Calculated properties

r2SCAN with independent particles and HSE06's gap, at 589 nm gives monoclinic CsSb₂F₇ in C2/c (gap: HSE06, wavelength: 589, thickness: 500) a n at 589 nm (for ħω < direct Eg) of 1.641 and a double refraction at 589 nm (if that is longer than the direct-gap wavelength) of 0.072. r2SCANh gives orthopyroxene ZnSiO₃ an E_form of -2.50 eV/atom. As measured, it has a formation enthalpy of -1232 kJ/mol, or -2.554 eV/atom (orthorhombic). r²SCAN predicts that rhombohedral Dy₂Fe₃Ni in R-3m (remark: 4f moments left out) has a highest magnetic moment on any atom of 2.63 Bohr magnetons, a magnetisation μ0M of 0.76 T, an absolute DOS spin polarization at EF of 51 % and an E(lowest non-FM order) − E(FM) of 62 meV per magnetic atom. HSE06 predicts that orthorhombic Ho₂SeS₂ in Immm has a theoretical density of 5.78 g/cm3 and an E_hull (compound itself excluded from the hull) of 0 meV per atom. r2SCAN+U with independent particles and r2SCAN+U's gap gives Ruddlesden–Popper Sr3V2O7 in I4/mmm a variation of the optical absorption onset with polarisation of 0.13 eV, a high-frequency dielectric constant ε∞ in the independent-particle approximation of 5.59, an absorption coefficient at 589 nm of 0.08 per μm and a photovoltaic efficiency limit for an absorber thickness of 30 nm of 0.6 %. r²SCAN predicts that tetragonal TiIn₃ in I4/mmm has a theoretical density of 7.75 g/cm3, an E_hull (compound itself excluded from the hull) of 91 meV per atom, a cohesive energy Ec of 3.10 eV/atom and a density of states at the Fermi level of 0.45 per eV per atom. r²SCAN predicts that monoclinic Cu₂ZnSiSe₃S in Cm has a total magnetic moment per atom of 0.00 μ_B/atom. r²SCAN gives tetragonal ordered Ge₀.₅Si₀.₅O₂ in I-4 an αV/3 at room temperature (r2SCAN, full QHA) of 5.1 ppm/°C, a degree of cancellation of the positive thermal expansivity contribution by negative-γ phonon modes at room temperature (r2SCAN meta-GGA) of 21 %, a lowest linear thermal expansion coefficient in any direction at room temperature (r2SCAN) of -5.8 ppm/°C and a maximum coefficient of linear thermal expansion in any direction at room temperature (r2SCAN) of 10.5 ppm/°C.